Simulation summary

crystal & symmetry & case & theory & remark & peak thermoelectric power factor per relaxation time at 300 K [×10¹⁰ W/(m K² s)] & peak thermoelectric power factor per relaxation time at 600 K [×10¹⁰ W/(m K² s)] & peak thermoelectric power factor per relaxation time at 900 K [×10¹⁰ W/(m K² s)] \\
\hline
Ag2BaP2Sr & P-3m1 & p-type conduction & r2SCAN with spin–orbit coupling & The undoped crystal's own electrons and holes change the coefficient by 10 μV/K or more up to 10¹⁹ per cm³ at 600 K and up to 10¹⁹ at 900 K, and the second set's often at heavier doping and lower temperature too. Those values hang on the gap, and on giving electrons and holes the same relaxation time. r2SCAN usually makes a gap too narrow. HSE06 gives these bands a gap of 0.72 eV & 5.3 & 14 & 24 \\